First-principles data

Calculations on Pb4Se3S (Pm-3m, no. 221) with LDA yield an energy relative to the composition-weighted average of PbSe and PbS in their Fm-3m forms of 9.214 meV atom⁻¹.